Simulation summary

We ran transition-state theory on rev-vdW-DF2//r2SCAN+rVV10 (no better than guessing on published processes) on the initial uptake of tricarbonyl(trimethylenemethane)ruthenium after the inhibitor (dimethylamino)trimethylsilane (100 Pa; a layer with a one-molecule gap in each cell wherever it stays) on bare tungsten(110) versus amorphous SiO2, OH coverage 4.1 nm⁻² (precursor supplied at 10 Pa) (remark: this method missed its lab check on sticking probabilities; first steps on ideal surfaces, not a film's selectivity; one patch of a glass that a learned potential made; the limits are for a further step that takes 1 s or no time; the reference surface relaxed to a lower form; the slab has a lower form; this approach missed its lab check on selectivity; uptake on SiO2 is rough; uptake on W(110) may be too high) and found that its lower bound on log10(r_uptake on W(110) / r_uptake on SiO2) at 250 °C is 16.8 and its upper limit of log10(R_W(110)/R_SiO2) for uptake at 250 °C is 19.3.